DFT results

crystal  space group  functional  result
IrCu<sub>2</sub>Zn<sub>2</sub>  C2/c, no. 15  r2SCAN  interband ε<sub>2</sub> at 3 eV 13; interband ε<sub>2</sub> at 5 eV 7.8
FeGaAl  Pmmm, no. 47  r2SCAN  interband ε<sub>2</sub> at 3 eV 14; interband ε<sub>2</sub> at 5 eV 13
BaZnGa<sub>2</sub>  R-3m, no. 166  r2SCAN  interband ε<sub>2</sub> at 0.5 eV 37; interband ε<sub>2</sub> at 0.75 eV 27; interband ε<sub>2</sub> at 1 eV 23; interband ε<sub>2</sub> at 1.25 eV 25; interband ε<sub>2</sub> at 1.5 eV 21; interband ε<sub>2</sub> at 2 eV 13
Sr<sub>2</sub>PdCu<sub>3</sub>Sb<sub>4</sub>  P-4m2, no. 115  r2SCAN  interband ε<sub>2</sub> at 0.5 eV 77; interband ε<sub>2</sub> at 0.75 eV 53; interband ε<sub>2</sub> at 1 eV 21; interband ε<sub>2</sub> at 1.25 eV 8.3; interband ε<sub>2</sub> at 1.5 eV 5.8; interband ε<sub>2</sub> at 2 eV 5.4
Sc<sub>3</sub>ZrS<sub>4</sub>  P2/c, no. 13  r2SCAN  interband ε<sub>2</sub> at 0.5 eV 84; interband ε<sub>2</sub> at 0.75 eV 39; interband ε<sub>2</sub> at 1 eV 24; interband ε<sub>2</sub> at 1.25 eV 13; interband ε<sub>2</sub> at 1.5 eV 8.0; interband ε<sub>2</sub> at 2 eV 4.0
ZrNbFe<sub>4</sub>  F-43m, no. 216  r2SCAN  interband ε<sub>2</sub> at 0.5 eV 42; interband ε<sub>2</sub> at 0.75 eV 33; interband ε<sub>2</sub> at 1 eV 39; interband ε<sub>2</sub> at 1.25 eV 38; interband ε<sub>2</sub> at 1.5 eV 34; interband ε<sub>2</sub> at 2 eV 30
Mg<sub>2</sub>SnN  P6<sub>3</sub>/mmc, no. 194  r2SCAN  interband ε<sub>2</sub> at 0.5 eV 36; interband ε<sub>2</sub> at 0.75 eV 7.2; interband ε<sub>2</sub> at 1 eV 2.9; interband ε<sub>2</sub> at 1.25 eV 1.9; interband ε<sub>2</sub> at 1.5 eV 9.2; interband ε<sub>2</sub> at 2 eV 6.1
ScMgInSn  Pmmm  r2SCAN  interband ε<sub>2</sub> at 3 eV 13; interband ε<sub>2</sub> at 5 eV 7.9
Au2NbGa  P4/mmm  r2SCAN  interband ε<sub>2</sub> at 3 eV 13; interband ε<sub>2</sub> at 5 eV 9.1
Y<sub>2</sub>Pd<sub>9</sub>In  P4/mmm, no. 123  r2SCAN  interband ε<sub>2</sub> at 3 eV 17; interband ε<sub>2</sub> at 5 eV 8.2
SrCaIr2  Amm2  r2SCAN  interband ε<sub>2</sub> at 0.5 eV 22; interband ε<sub>2</sub> at 0.75 eV 14; interband ε<sub>2</sub> at 1 eV 11; interband ε<sub>2</sub> at 1.25 eV 8.9; interband ε<sub>2</sub> at 1.5 eV 9.2; interband ε<sub>2</sub> at 2 eV 10
Y6Pt5Au  Cmmm  r2SCAN  interband ε<sub>2</sub> at 3 eV 6.1; interband ε<sub>2</sub> at 5 eV 13
CdBi2  Pnnm  r2SCAN+rVV10  interband ε<sub>2</sub> at 3 eV 14; interband ε<sub>2</sub> at 5 eV 5.4
BaY<sub>5</sub>Zn<sub>6</sub>  Cmmm, no. 65  r2SCAN  interband ε<sub>2</sub> at 3 eV 13; interband ε<sub>2</sub> at 5 eV 4.6
Mg<sub>2</sub>Pd<sub>2</sub>Pt<sub>4</sub>P  I4/mmm, no. 139  r2SCAN  interband ε<sub>2</sub> at 0.5 eV 49; interband ε<sub>2</sub> at 0.75 eV 44; interband ε<sub>2</sub> at 1 eV 40; interband ε<sub>2</sub> at 1.25 eV 35; interband ε<sub>2</sub> at 1.5 eV 32; interband ε<sub>2</sub> at 2 eV 18
Ba<sub>2</sub>Ga<sub>2</sub>Al<sub>3</sub>  C2/m, no. 12  r2SCAN  interband ε<sub>2</sub> at 0.5 eV 27; interband ε<sub>2</sub> at 0.75 eV 22; interband ε<sub>2</sub> at 1 eV 19; interband ε<sub>2</sub> at 1.25 eV 17; interband ε<sub>2</sub> at 1.5 eV 20; interband ε<sub>2</sub> at 2 eV 20
Sc<sub>6</sub>AgAu<sub>5</sub>  Cmmm, no. 65  r2SCAN  interband ε<sub>2</sub> at 0.5 eV 82; interband ε<sub>2</sub> at 0.75 eV 31; interband ε<sub>2</sub> at 1 eV 13; interband ε<sub>2</sub> at 1.25 eV 7.4; interband ε<sub>2</sub> at 1.5 eV 6.9; interband ε<sub>2</sub> at 2 eV 5.6
La2Pd5Al3  Ibam  r2SCAN  interband ε<sub>2</sub> at 3 eV 9.4; interband ε<sub>2</sub> at 5 eV 6.2
Zr<sub>2</sub>NiP<sub>2</sub>  P6<sub>3</sub>/mmc, no. 194  r2SCAN  interband ε<sub>2</sub> at 0.5 eV 43; interband ε<sub>2</sub> at 0.75 eV 44; interband ε<sub>2</sub> at 1 eV 38; interband ε<sub>2</sub> at 1.25 eV 30; interband ε<sub>2</sub> at 1.5 eV 26; interband ε<sub>2</sub> at 2 eV 22
IrZn<sub>2</sub>Al  I4/mmm, no. 139  r2SCAN  interband ε<sub>2</sub> at 3 eV 17; interband ε<sub>2</sub> at 5 eV 13
Ni<sub>2</sub>PdZn<sub>4</sub>  I4/mmm, no. 139  r2SCAN  interband ε<sub>2</sub> at 0.5 eV 124; interband ε<sub>2</sub> at 0.75 eV 59; interband ε<sub>2</sub> at 1 eV 35; interband ε<sub>2</sub> at 1.25 eV 27; interband ε<sub>2</sub> at 1.5 eV 20; interband ε<sub>2</sub> at 2 eV 13
Sr<sub>3</sub>Pd<sub>8</sub>Zn  R3m, no. 160  r2SCAN  interband ε<sub>2</sub> at 0.5 eV 39; interband ε<sub>2</sub> at 0.75 eV 41; interband ε<sub>2</sub> at 1 eV 32; interband ε<sub>2</sub> at 1.25 eV 29; interband ε<sub>2</sub> at 1.5 eV 30; interband ε<sub>2</sub> at 2 eV 16
HfRh3Al2  P4/mmm  r2SCAN  interband ε<sub>2</sub> at 0.5 eV 22; interband ε<sub>2</sub> at 0.75 eV 21; interband ε<sub>2</sub> at 1 eV 22; interband ε<sub>2</sub> at 1.25 eV 22; interband ε<sub>2</sub> at 1.5 eV 23; interband ε<sub>2</sub> at 2 eV 20
TaV<sub>2</sub>Mo<sub>3</sub>  P4/mmm, no. 123  r2SCAN  interband ε<sub>2</sub> at 0.5 eV 54; interband ε<sub>2</sub> at 0.75 eV 37; interband ε<sub>2</sub> at 1 eV 30; interband ε<sub>2</sub> at 1.25 eV 28; interband ε<sub>2</sub> at 1.5 eV 29; interband ε<sub>2</sub> at 2 eV 25